Relaxed structures from a DFT study of Ni on Ta's site at the 1/2⟨111⟩ 71° mixed dislocation in Ta (Im-3m)

They can include metastable forms and reference structures, such as a clean host or a free molecule. Learned potentials proposed many of the starting structures, and made any amorphous part.

The defect in the dipole's cell (NiTa413), relaxed in PBEsol with the first 225 atoms held:
414
Lattice="30.8487 0 -0.4737 1.2608 27.9065 0.4453 0 0 8.5265" pbc="T T T"
Ta 18.21 3.347 -0.18
Ta 26.488 3.178 -0.105
Ta 22.396 5.496 -0.124
Ta 30.56 5.538 -0.113
Ta 26.447 7.771 -0.126
Ta 18.468 7.927 -0.065
Ta 30.692 1.021 -0.037
Ta 14.782 10.532 0.032
Ta 7.152 10.682 0.148
Ta 10.999 13.112 0.087
Ta 7.092 15.407 0.147
Ta 3.541 8.005 0.234
Ta 10.897 8.396 0.165
Ta 4.018 3.467 0.433
Ta 8.194 5.916 0.442
Ta 8.321 1.388 0.553
Ta 16.731 1.161 0.71
Ta 12.544 3.618 0.685
Ta 20.988 3.244 0.791
Ta 25.112 5.465 0.83
Ta 16.938 5.655 0.817
Ta 29.119 7.811 0.797
Ta 29.246 3.231 0.864
Ta 21.11 7.844 0.857
Ta 17.312 10.373 0.935
Ta 13.34 8.198 1.018
Ta 13.573 13.009 0.996
Ta 13.613 17.757 0.997
Ta 9.647 20.142 1.04
Ta 5.534 22.376 1.026
Ta 13.698 22.417 1.038
Ta 9.606 24.735 1.019
Ta 5.402 26.893 0.951
Ta 6.077 8.172 1.098
Ta 9.707 10.812 1.052
Ta 5.829 12.969 1.112
Ta 9.69 15.467 1.05
Ta 5.74 17.719 1.105
Ta 13.751 26.983 1.077
Ta 2.086 10.318 1.183
Ta 2.459 5.63 1.303
Ta 2.677 1.157 1.415
Ta 6.875 3.611 1.431
Ta 11.108 1.388 1.567
Ta 15.388 3.482 1.689
Ta 11.217 5.923 1.664
Ta 23.741 3.183 1.763
Ta 27.831 5.48 1.782
Ta 19.676 5.563 1.765
Ta 23.771 7.785 1.788
Ta 15.867 8.04 1.885
Ta 8.526 8.387 1.937
Ta 8.203 26.988 1.936
Ta 12.26 10.707 1.957
Ta 8.401 13.1 2.016
Ta 12.291 15.434 1.957
Ta 8.356 17.796 2.011
Ta 12.322 20.127 1.968
Ta 8.263 22.433 1.974
Ta 12.353 24.729 1.994
Ta 4.626 10.489 2.079
Ta 16.543 26.885 2.065
Ta 0.925 7.888 2.187
Ta 1.184 3.33 2.306
Ta 5.258 5.752 2.266
Ta 5.515 1.293 2.397
Ta 9.711 3.66 2.478
Ta 13.907 1.295 2.568
Ta 26.488 3.178 2.737
Ta 18.21 3.347 2.662
Ta 22.396 5.496 2.718
Ta 30.56 5.538 2.73
Ta 14.147 5.773 2.69
Ta 26.447 7.771 2.716
Ta 30.692 1.021 2.806
Ta 18.468 7.927 2.778
Ta 14.782 10.532 2.874
Ta 10.998 13.112 2.929
Ta 10.988 17.809 2.925
Ta 10.982 22.448 2.926
Ta 6.848 24.683 2.892
Ta 10.978 27.022 2.926
Ta 10.897 8.396 3.007
Ta 7.152 10.682 2.99
Ta 7.092 15.407 2.989
Ta 6.974 20.103 2.959
Ta 15.106 24.668 2.965
Ta 3.541 8.005 3.076
Ta 4.018 3.467 3.275
Ta 8.194 5.916 3.284
Ta 8.321 1.388 3.396
Ta 12.544 3.618 3.527
Ta 16.731 1.161 3.552
Ta 20.988 3.244 3.633
Ta 29.119 7.81 3.639
Ta 29.246 3.231 3.706
Ta 25.112 5.465 3.672
Ta 16.938 5.655 3.659
Ta 21.11 7.844 3.699
Ta 17.312 10.373 3.777
Ta 13.573 13.009 3.838
Ta 13.613 17.757 3.839
Ta 5.402 26.893 3.793
Ta 6.078 8.172 3.94
Ta 13.341 8.199 3.86
Ta 9.707 10.812 3.894
Ta 9.69 15.466 3.893
Ta 5.74 17.719 3.947
Ta 9.647 20.142 3.882
Ta 5.534 22.376 3.869
Ta 13.698 22.417 3.88
Ta 9.606 24.735 3.861
Ta 13.751 26.983 3.919
Ta 2.086 10.318 4.026
Ta 5.829 12.969 3.954
Ta 2.459 5.63 4.145
Ta 2.677 1.157 4.257
Ta 6.875 3.611 4.273
Ta 11.108 1.388 4.409
Ta 15.388 3.482 4.531
Ta 11.216 5.923 4.506
Ta 23.74 3.183 4.605
Ta 27.831 5.48 4.624
Ta 19.676 5.563 4.607
Ta 23.771 7.785 4.63
Ta 15.867 8.04 4.727
Ta 8.527 8.387 4.779
Ta 12.26 10.707 4.799
Ta 12.291 15.434 4.799
Ta 12.322 20.127 4.81
Ta 8.263 22.433 4.816
Ta 12.353 24.729 4.836
Ta 8.203 26.988 4.778
Ta 4.626 10.489 4.921
Ta 8.401 13.1 4.858
Ta 8.356 17.796 4.853
Ta 16.543 26.885 4.907
Ta 0.925 7.888 5.029
Ta 1.184 3.33 5.148
Ta 5.258 5.752 5.108
Ta 5.515 1.293 5.239
Ta 9.711 3.66 5.32
Ta 13.907 1.295 5.41
Ta 18.21 3.347 5.504
Ta 14.147 5.773 5.532
Ta 30.692 1.021 5.648
Ta 26.488 3.178 5.58
Ta 22.396 5.496 5.561
Ta 30.56 5.538 5.572
Ta 26.447 7.771 5.558
Ta 18.468 7.927 5.62
Ta 14.782 10.532 5.716
Ta 6.848 24.683 5.734
Ta 10.897 8.396 5.849
Ta 7.152 10.682 5.833
Ta 10.999 13.113 5.771
Ta 7.092 15.407 5.831
Ta 10.988 17.809 5.767
Ta 6.974 20.103 5.801
Ta 10.982 22.448 5.768
Ta 15.106 24.668 5.807
Ta 10.978 27.022 5.768
Ta 3.541 8.005 5.918
Ta 4.018 3.467 6.117
Ta 8.194 5.916 6.127
Ta 8.321 1.388 6.238
Ta 16.731 1.161 6.394
Ta 12.544 3.618 6.369
Ta 20.988 3.244 6.476
Ta 29.246 3.231 6.548
Ta 25.112 5.465 6.514
Ta 16.938 5.655 6.501
Ta 21.11 7.843 6.541
Ta 29.119 7.811 6.482
Ta 17.312 10.373 6.619
Ta 5.402 26.893 6.635
Ta 13.341 8.198 6.702
Ta 9.707 10.812 6.736
Ta 13.573 13.009 6.68
Ta 9.69 15.467 6.735
Ta 13.613 17.757 6.681
Ta 9.647 20.142 6.724
Ta 5.534 22.376 6.711
Ta 13.698 22.417 6.722
Ta 9.606 24.735 6.703
Ta 6.077 8.172 6.782
Ta 5.829 12.969 6.796
Ta 5.74 17.719 6.789
Ta 13.751 26.983 6.761
Ta 2.086 10.318 6.868
Ta 2.459 5.63 6.987
Ta 2.677 1.157 7.099
Ta 6.875 3.611 7.115
Ta 11.108 1.388 7.251
Ta 11.217 5.923 7.347
Ta 23.741 3.183 7.447
Ta 15.388 3.482 7.373
Ta 19.676 5.563 7.45
Ta 27.831 5.48 7.467
Ta 23.771 7.785 7.473
Ta 15.867 8.04 7.57
Ta 8.527 8.387 7.621
Ta 12.26 10.707 7.641
Ta 12.291 15.434 7.642
Ta 8.203 26.988 7.62
Ta 8.401 13.1 7.7
Ta 8.356 17.796 7.695
Ta 12.322 20.127 7.653
Ta 8.263 22.433 7.659
Ta 12.353 24.729 7.678
Ta 16.543 26.885 7.75
Ta 4.626 10.49 7.763
Ta 0.925 7.888 7.871
Ta 1.184 3.33 7.99
Ta 5.258 5.752 7.95
Ta 5.515 1.293 8.081
Ta 9.712 3.66 8.162
Ta 13.907 1.295 8.252
Ta 14.147 5.772 8.374
Ta 10.988 17.809 8.61
Ta 6.974 20.103 8.643
Ta 10.982 22.448 8.611
Ta 6.848 24.683 8.577
Ta 15.106 24.668 8.65
Ta 10.978 27.022 8.611
Ta 22.344 0.919 -0.16
Ta 30.353 10.201 -0.192
Ta 30.252 14.968 -0.203
Ta 22.482 10.156 -0.082
Ta 26.405 12.454 -0.138
Ta 22.522 14.901 -0.072
Ta 18.662 12.717 -0.024
Ta 14.875 15.333 0.028
Ta 19.158 22.254 0.098
Ta 3.276 12.806 0.208
Ta 23.593 24.236 0.236
Ta 19.375 26.743 0.205
Ta 27.763 26.514 0.371
Ta 28.01 22.038 0.494
Ta 25.113 0.883 0.833
Ta 25.107 10.106 0.832
Ta 29.002 12.523 0.767
Ta 25.098 14.803 0.829
Ta 28.892 17.287 0.761
Ni 25.117 19.3 0.798
Ta 21.219 12.583 0.888
Ta 17.435 15.204 0.941
Ta 21.328 17.394 0.887
Ta 17.626 19.99 0.979
Ta 1.241 24.454 0.957
Ta 1.685 19.917 1.139
Ta 21.972 22.114 1.07
Ta 17.895 24.563 1.096
Ta 1.949 15.13 1.177
Ta 22.204 26.594 1.188
Ta 26.379 24.207 1.304
Ta 30.579 26.624 1.364
Ta 30.868 22.167 1.498
Ta 19.556 1.02 1.691
Ta 27.737 10.123 1.744
Ta 27.687 14.833 1.731
Ta 31.432 17.456 1.669
Ta 27.389 19.597 1.741
Ta 27.887 0.924 1.823
Ta 19.88 10.251 1.844
Ta 23.804 12.479 1.8
Ta 23.848 17.218 1.798
Ta 16.119 12.863 1.907
Ta 19.973 15.053 1.854
Ta 16.216 17.665 1.912
Ta 20.236 19.872 1.869
Ta 4.066 24.586 1.925
Ta 4.314 20.022 2.037
Ta 16.42 22.351 1.993
Ta 0.725 12.65 2.147
Ta 4.509 15.281 2.081
Ta 24.894 21.889 2.075
Ta 20.727 24.415 2.077
Ta 24.986 26.503 2.193
Ta 29.229 24.303 2.334
Ta 30.249 14.973 2.64
Ta 29.927 19.775 2.618
Ta 22.344 0.92 2.681
Ta 30.353 10.203 2.651
Ta 26.406 12.453 2.705
Ta 26.395 17.1 2.698
Ta 22.751 19.711 2.716
Ta 22.481 10.155 2.76
Ta 18.659 12.713 2.817
Ta 22.518 14.901 2.762
Ta 18.786 17.543 2.823
Ta 2.573 26.761 2.816
Ta 14.875 15.333 2.87
Ta 14.986 20.07 2.9
Ta 2.792 22.281 2.925
Ta 19.16 22.255 2.945
Ta 3.14 17.603 3.041
Ta 19.372 26.745 3.046
Ta 3.276 12.805 3.05
Ta 23.578 24.254 3.078
Ta 27.761 26.515 3.21
Ta 27.938 21.991 3.326
Ta 29.002 12.52 3.609
Ta 28.915 17.275 3.599
Ta 25.16 19.466 3.57
Ta 25.113 0.884 3.675
Ta 25.107 10.105 3.673
Ta 21.217 12.583 3.731
Ta 25.087 14.799 3.67
Ta 21.315 17.38 3.728
Ta 17.433 15.201 3.783
Ta 17.629 19.988 3.822
Ta 1.241 24.455 3.799
Ta 21.963 22.118 3.915
Ta 17.892 24.564 3.938
Ta 1.949 15.129 4.018
Ta 1.668 19.914 3.972
Ta 22.197 26.6 4.029
Ta 26.382 24.225 4.14
Ta 30.574 26.619 4.205
Ta 30.858 22.167 4.336
Ta 19.555 1.023 4.533
Ta 31.441 17.443 4.51
Ta 27.738 10.121 4.587
Ta 23.803 12.475 4.64
Ta 27.692 14.826 4.585
Ta 23.83 17.189 4.646
Ta 27.886 0.923 4.666
Ta 19.879 10.25 4.686
Ta 16.119 12.862 4.749
Ta 19.97 15.055 4.694
Ta 27.506 19.551 4.654
Ta 20.221 19.87 4.723
Ta 16.212 17.664 4.754
Ta 16.419 22.351 4.834
Ta 4.066 24.585 4.768
Ta 4.508 15.281 4.923
Ta 4.307 20.022 4.877
Ta 20.723 24.416 4.918
Ta 0.728 12.647 4.988
Ta 24.911 21.952 4.96
Ta 24.985 26.506 5.037
Ta 29.227 24.3 5.172
Ta 22.344 0.921 5.524
Ta 30.353 10.201 5.493
Ta 26.406 12.451 5.548
Ta 30.255 14.967 5.484
Ta 26.368 17.116 5.545
Ta 29.982 19.762 5.473
Ta 22.482 10.154 5.602
Ta 22.512 14.893 5.601
Ta 22.762 19.699 5.583
Ta 18.659 12.714 5.661
Ta 14.875 15.333 5.713
Ta 18.779 17.54 5.664
Ta 14.987 20.07 5.743
Ta 2.571 26.758 5.658
Ta 2.794 22.281 5.767
Ta 19.16 22.254 5.785
Ta 3.277 12.805 5.892
Ta 3.146 17.6 5.884
Ta 23.567 24.264 5.92
Ta 19.374 26.744 5.89
Ta 27.768 26.517 6.055
Ta 27.953 21.997 6.178
Ta 28.907 17.269 6.449
Ta 25.113 0.882 6.519
Ta 25.108 10.104 6.517
Ta 29.002 12.522 6.451
Ta 25.104 14.801 6.516
Ta 25.147 19.465 6.499
Ta 21.218 12.578 6.573
Ta 17.434 15.203 6.627
Ta 21.31 17.39 6.579
Ta 1.241 24.452 6.64
Ta 17.636 19.988 6.666
Ta 1.685 19.911 6.823
Ta 21.969 22.113 6.761
Ta 17.891 24.563 6.78
Ta 1.951 15.127 6.861
Ta 22.203 26.597 6.874
Ta 26.382 24.214 6.98
Ta 30.581 26.625 7.047
Ta 30.861 22.165 7.175
Ta 19.556 1.02 7.376
Ta 27.74 10.122 7.429
Ta 27.691 14.83 7.427
Ta 31.434 17.447 7.354
Ta 27.886 0.921 7.509
Ta 19.88 10.252 7.528
Ta 23.803 12.477 7.484
Ta 19.976 15.058 7.537
Ta 23.812 17.171 7.481
Ta 27.48 19.578 7.522
Ta 16.12 12.863 7.591
Ta 16.217 17.666 7.598
Ta 20.253 19.878 7.571
Ta 4.068 24.587 7.61
Ta 4.313 20.022 7.72
Ta 16.42 22.35 7.677
Ta 0.727 12.647 7.832
Ta 4.509 15.281 7.765
Ta 24.974 21.902 7.837
Ta 20.73 24.411 7.758
Ta 24.987 26.498 7.88
Ta 29.238 24.309 8.012
Ta 29.96 19.769 8.32
Ta 26.349 17.144 8.392
Ta 18.786 17.548 8.506
Ta 22.836 19.706 8.459
Ta 2.573 26.76 8.501
Ta 14.984 20.069 8.583
Ta 2.795 22.283 8.607
Ta 3.141 17.601 8.726

The defect in the dipole's cell (NiTa413), relaxed in PBEsol with the first 222 atoms held:
414
Lattice="30.8487 0 -0.4737 1.2608 27.9065 0.4453 0 0 8.5265" pbc="T T T"
Ta 18.21 3.347 -0.18
Ta 30.353 10.195 -0.191
Ta 26.488 3.178 -0.105
Ta 22.396 5.496 -0.124
Ta 30.56 5.538 -0.113
Ta 26.447 7.771 -0.126
Ta 18.468 7.927 -0.065
Ta 30.692 1.021 -0.037
Ta 14.782 10.532 0.032
Ta 7.152 10.682 0.148
Ta 10.999 13.112 0.087
Ta 7.092 15.407 0.147
Ta 3.541 8.005 0.234
Ta 10.897 8.396 0.165
Ta 3.28 12.8 0.208
Ta 4.018 3.467 0.433
Ta 8.194 5.916 0.442
Ta 8.321 1.388 0.553
Ta 12.544 3.618 0.685
Ta 20.988 3.244 0.791
Ta 25.112 5.465 0.83
Ta 16.938 5.655 0.817
Ta 29.119 7.811 0.797
Ta 29.246 3.231 0.864
Ta 21.11 7.844 0.857
Ta 13.34 8.198 1.018
Ta 9.647 20.142 1.04
Ta 5.534 22.376 1.026
Ta 9.606 24.735 1.019
Ta 5.402 26.893 0.951
Ta 6.077 8.172 1.098
Ta 9.707 10.812 1.052
Ta 5.829 12.969 1.112
Ta 9.69 15.467 1.05
Ta 5.74 17.719 1.105
Ta 13.751 26.983 1.077
Ta 2.086 10.318 1.183
Ta 2.459 5.63 1.303
Ta 2.677 1.157 1.415
Ta 6.875 3.611 1.431
Ta 11.108 1.388 1.567
Ta 15.388 3.482 1.689
Ta 11.217 5.923 1.664
Ta 27.891 0.925 1.821
Ta 23.741 3.183 1.763
Ta 27.831 5.48 1.782
Ta 19.676 5.563 1.765
Ta 23.771 7.785 1.788
Ta 15.867 8.04 1.885
Ta 8.526 8.387 1.937
Ta 4.061 24.584 1.924
Ta 8.203 26.988 1.936
Ta 12.26 10.707 1.957
Ta 8.401 13.1 2.016
Ta 8.356 17.796 2.011
Ta 4.319 20.026 2.043
Ta 8.263 22.433 1.974
Ta 12.353 24.729 1.994
Ta 4.626 10.489 2.079
Ta 4.515 15.278 2.082
Ta 0.925 7.888 2.187
Ta 1.184 3.33 2.306
Ta 5.258 5.752 2.266
Ta 5.515 1.293 2.397
Ta 9.711 3.66 2.478
Ta 13.907 1.295 2.568
Ta 26.488 3.178 2.737
Ta 18.21 3.347 2.662
Ta 22.396 5.496 2.718
Ta 30.56 5.538 2.73
Ta 14.147 5.773 2.69
Ta 26.447 7.771 2.716
Ta 30.353 10.195 2.651
Ta 30.692 1.021 2.806
Ta 18.468 7.927 2.778
Ta 2.568 26.757 2.815
Ta 14.782 10.532 2.874
Ta 10.998 13.112 2.929
Ta 10.988 17.809 2.925
Ta 10.982 22.448 2.926
Ta 6.848 24.683 2.892
Ta 10.978 27.022 2.926
Ta 10.897 8.396 3.007
Ta 7.152 10.682 2.99
Ta 7.092 15.407 2.989
Ta 3.157 17.596 3.046
Ta 6.974 20.103 2.959
Ta 3.541 8.005 3.076
Ta 3.28 12.8 3.051
Ta 4.018 3.467 3.275
Ta 8.194 5.916 3.284
Ta 8.321 1.388 3.396
Ta 12.544 3.618 3.527
Ta 20.988 3.244 3.633
Ta 29.119 7.81 3.639
Ta 29.246 3.231 3.706
Ta 25.112 5.465 3.672
Ta 16.938 5.655 3.659
Ta 21.11 7.844 3.699
Ta 5.402 26.893 3.793
Ta 6.078 8.172 3.94
Ta 13.341 8.199 3.86
Ta 9.707 10.812 3.894
Ta 9.69 15.466 3.893
Ta 5.74 17.719 3.947
Ta 9.647 20.142 3.882
Ta 5.534 22.376 3.869
Ta 9.606 24.735 3.861
Ta 13.751 26.983 3.919
Ta 2.086 10.318 4.026
Ta 5.829 12.969 3.954
Ta 2.459 5.63 4.145
Ta 2.677 1.157 4.257
Ta 6.875 3.611 4.273
Ta 11.108 1.388 4.409
Ta 15.388 3.482 4.531
Ta 11.216 5.923 4.506
Ta 23.74 3.183 4.605
Ta 27.831 5.48 4.624
Ta 19.676 5.563 4.607
Ta 23.771 7.785 4.63
Ta 27.891 0.925 4.663
Ta 15.867 8.04 4.727
Ta 8.527 8.387 4.779
Ta 12.26 10.707 4.799
Ta 8.263 22.433 4.816
Ta 4.061 24.584 4.767
Ta 12.353 24.729 4.836
Ta 8.203 26.988 4.778
Ta 4.626 10.489 4.921
Ta 8.401 13.1 4.858
Ta 4.515 15.278 4.924
Ta 8.356 17.796 4.853
Ta 4.319 20.026 4.885
Ta 0.925 7.888 5.029
Ta 1.184 3.33 5.148
Ta 5.258 5.752 5.108
Ta 5.515 1.293 5.239
Ta 9.711 3.66 5.32
Ta 13.907 1.295 5.41
Ta 18.21 3.347 5.504
Ta 14.147 5.773 5.532
Ta 30.353 10.195 5.493
Ta 30.692 1.021 5.648
Ta 26.488 3.178 5.58
Ta 22.396 5.496 5.561
Ta 30.56 5.538 5.572
Ta 26.447 7.771 5.558
Ta 18.468 7.927 5.62
Ta 14.782 10.532 5.716
Ta 6.848 24.683 5.734
Ta 2.568 26.757 5.657
Ta 10.897 8.396 5.849
Ta 7.152 10.682 5.833
Ta 10.999 13.113 5.771
Ta 7.092 15.407 5.831
Ta 10.988 17.809 5.767
Ta 6.974 20.103 5.801
Ta 10.982 22.448 5.768
Ta 10.978 27.022 5.768
Ta 3.541 8.005 5.918
Ta 3.28 12.8 5.893
Ta 3.157 17.596 5.889
Ta 4.018 3.467 6.117
Ta 8.194 5.916 6.127
Ta 8.321 1.388 6.238
Ta 12.544 3.618 6.369
Ta 20.988 3.244 6.476
Ta 29.246 3.231 6.548
Ta 25.112 5.465 6.514
Ta 16.938 5.655 6.501
Ta 21.11 7.843 6.541
Ta 29.119 7.811 6.482
Ta 5.402 26.893 6.635
Ta 13.341 8.198 6.702
Ta 9.707 10.812 6.736
Ta 9.69 15.467 6.735
Ta 9.647 20.142 6.724
Ta 5.534 22.376 6.711
Ta 9.606 24.735 6.703
Ta 6.077 8.172 6.782
Ta 5.829 12.969 6.796
Ta 5.74 17.719 6.789
Ta 13.751 26.983 6.761
Ta 2.086 10.318 6.868
Ta 2.459 5.63 6.987
Ta 2.677 1.157 7.099
Ta 6.875 3.611 7.115
Ta 11.108 1.388 7.251
Ta 11.217 5.923 7.347
Ta 23.741 3.183 7.447
Ta 15.388 3.482 7.373
Ta 19.676 5.563 7.45
Ta 27.891 0.925 7.506
Ta 27.831 5.48 7.467
Ta 23.771 7.785 7.473
Ta 15.867 8.04 7.57
Ta 8.527 8.387 7.621
Ta 12.26 10.707 7.641
Ta 4.061 24.584 7.609
Ta 8.203 26.988 7.62
Ta 8.401 13.1 7.7
Ta 8.356 17.796 7.695
Ta 4.319 20.026 7.727
Ta 8.263 22.433 7.659
Ta 12.353 24.729 7.678
Ta 4.626 10.49 7.763
Ta 4.515 15.278 7.767
Ta 0.925 7.888 7.871
Ta 1.184 3.33 7.99
Ta 5.258 5.752 7.95
Ta 5.515 1.293 8.081
Ta 9.712 3.66 8.162
Ta 13.907 1.295 8.252
Ta 14.147 5.772 8.374
Ta 2.568 26.757 8.5
Ta 10.988 17.809 8.61
Ta 6.974 20.103 8.643
Ta 10.982 22.448 8.611
Ta 6.848 24.683 8.577
Ta 10.978 27.022 8.611
Ta 3.157 17.596 8.731
Ta 30.244 14.981 -0.198
Ta 22.341 0.919 -0.15
Ta 22.485 10.149 -0.087
Ta 26.411 12.464 -0.14
Ta 22.513 14.866 -0.094
Ta 18.653 12.702 -0.03
Ta 19.235 22.215 0.095
Ta 19.403 26.713 0.209
Ta 23.594 24.25 0.306
Ta 27.784 26.543 0.381
Ta 28.036 22.051 0.53
Ta 16.743 1.148 0.709
Ta 25.111 0.895 0.839
Ta 25.111 10.107 0.83
Ta 29.003 12.532 0.768
Ta 25.099 14.808 0.816
Ta 28.877 17.3 0.764
Ta 24.85 19.561 0.781
Ta 17.31 10.368 0.935
Ta 21.218 12.56 0.881
Ta 17.412 15.188 0.934
Ta 21.291 17.347 0.859
Ta 17.621 19.983 0.947
Ta 13.569 13.01 0.995
Ta 13.608 17.765 0.991
Ta 13.708 22.427 1.037
Ta 1.256 24.453 0.962
Ta 1.681 19.904 1.137
Ta 22.134 21.964 1.057
Ta 17.946 24.535 1.099
Ta 1.951 15.128 1.179
Ta 22.202 26.58 1.208
Ta 26.436 24.269 1.337
Ta 30.598 26.632 1.366
Ta 30.872 22.161 1.505
Ta 19.555 1.014 1.697
Ta 27.74 10.128 1.744
Ta 27.68 14.858 1.737
Ta 31.426 17.454 1.671
Ta 19.879 10.242 1.842
Ta 23.81 12.472 1.793
Ta 19.955 15.024 1.838
Ta 23.817 17.14 1.787
Ta 27.367 19.622 1.762
Ta 20.172 19.836 1.813
Ta 16.11 12.855 1.903
Ta 16.2 17.667 1.9
Ta 12.286 15.436 1.955
Ta 12.324 20.133 1.965
Ta 16.443 22.354 1.987
Ta 20.79 24.357 2.084
Ta 16.57 26.873 2.067
Ta 0.724 12.65 2.15
Ta 24.984 26.52 2.22
Ta 25.081 21.991 2.256
Ta 29.271 24.329 2.356
Ta 30.244 14.981 2.641
Ta 22.635 19.581 2.638
Ta 29.914 19.772 2.615
Ta 22.34 0.922 2.693
Ta 26.412 12.463 2.702
Ta 22.504 14.865 2.75
Ta 26.348 17.171 2.694
Ta 22.486 10.149 2.755
Ta 18.651 12.703 2.814
Ta 18.752 17.516 2.801
Ta 14.863 15.333 2.866
Ta 14.985 20.083 2.891
Ta 19.216 22.229 2.94
Ta 2.796 22.272 2.928
Ta 15.129 24.667 2.965
Ta 19.397 26.719 3.048
Ta 23.589 24.268 3.136
Ta 27.779 26.538 3.223
Ta 28.013 22.04 3.369
Ta 16.742 1.15 3.55
Ta 29.005 12.53 3.609
Ta 28.894 17.285 3.605
Ta 25.11 0.893 3.682
Ta 25.113 10.105 3.672
Ta 21.218 12.558 3.722
Ta 25.099 14.807 3.67
Ta 21.267 17.312 3.713
Ta 25.025 19.526 3.671
Ta 17.31 10.368 3.777
Ta 13.568 13.009 3.837
Ta 17.411 15.192 3.774
Ta 13.604 17.764 3.833
Ta 17.61 19.987 3.802
Ta 1.255 24.452 3.805
Ta 22.076 22.048 3.937
Ta 13.705 22.427 3.878
Ta 17.938 24.54 3.94
Ta 1.95 15.128 4.021
Ta 1.669 19.905 3.974
Ta 22.198 26.585 4.048
Ta 26.423 24.26 4.175
Ta 30.593 26.627 4.208
Ta 30.869 22.161 4.344
Ta 19.555 1.015 4.541
Ta 31.436 17.449 4.515
Ta 27.741 10.126 4.586
Ta 23.81 12.47 4.635
Ta 27.684 14.854 4.581
Ta 23.793 17.167 4.633
Ta 27.459 19.589 4.629
Ta 19.88 10.24 4.684
Ta 16.11 12.857 4.747
Ta 19.946 15.012 4.678
Ta 16.192 17.664 4.742
Ta 20.203 19.829 4.681
Ta 12.287 15.435 4.797
Ta 12.323 20.134 4.808
Ta 16.438 22.355 4.829
Ta 20.766 24.376 4.925
Ta 16.568 26.874 4.911
Ta 0.725 12.65 4.992
Ta 25.026 21.989 5.101
Ta 24.983 26.518 5.063
Ta 29.265 24.32 5.198
Ta 22.34 0.92 5.536
Ta 26.41 12.464 5.543
Ta 30.245 14.979 5.486
Ta 26.342 17.156 5.54
Ta 29.95 19.768 5.47
Ta 22.487 10.148 5.599
Ta 22.517 14.868 5.595
Ta 22.651 19.594 5.563
Ta 18.652 12.697 5.655
Ta 14.863 15.334 5.709
Ta 18.746 17.526 5.652
Ta 14.986 20.082 5.732
Ta 19.212 22.223 5.786
Ta 2.796 22.272 5.769
Ta 15.128 24.667 5.808
Ta 19.396 26.721 5.892
Ta 23.578 24.256 5.978
Ta 27.781 26.54 6.064
Ta 28.006 22.031 6.211
Ta 16.743 1.147 6.393
Ta 25.11 0.891 6.524
Ta 25.114 10.106 6.514
Ta 29.003 12.529 6.452
Ta 25.102 14.805 6.512
Ta 21.255 17.299 6.543
Ta 28.887 17.288 6.45
Ta 25.03 19.525 6.526
Ta 17.309 10.369 6.619
Ta 21.217 12.557 6.566
Ta 17.414 15.192 6.616
Ta 17.622 19.988 6.645
Ta 1.256 24.452 6.646
Ta 13.569 13.009 6.679
Ta 13.607 17.765 6.677
Ta 13.707 22.425 6.72
Ta 1.682 19.904 6.819
Ta 22.085 22.019 6.792
Ta 17.943 24.534 6.783
Ta 1.951 15.127 6.863
Ta 22.199 26.576 6.893
Ta 26.435 24.26 7.017
Ta 30.595 26.629 7.05
Ta 30.871 22.163 7.186
Ta 19.555 1.01 7.382
Ta 27.741 10.126 7.428
Ta 27.683 14.853 7.423
Ta 31.431 17.45 7.358
Ta 19.88 10.243 7.526
Ta 23.808 12.47 7.476
Ta 19.955 15.022 7.531
Ta 23.773 17.171 7.47
Ta 27.431 19.596 7.491
Ta 20.226 19.822 7.531
Ta 16.112 12.859 7.588
Ta 12.286 15.435 7.639
Ta 16.198 17.669 7.584
Ta 12.321 20.133 7.648
Ta 16.439 22.354 7.67
Ta 0.724 12.65 7.835
Ta 20.794 24.348 7.773
Ta 16.57 26.871 7.753
Ta 25.125 22.015 7.949
Ta 24.984 26.513 7.906
Ta 29.275 24.328 8.039
Ni 22.572 19.437 8.332
Ta 29.944 19.774 8.314
Ta 26.317 17.175 8.379
Ta 14.865 15.335 8.55
Ta 18.762 17.523 8.487
Ta 14.981 20.084 8.575
Ta 2.797 22.274 8.611
Ta 15.13 24.666 8.65
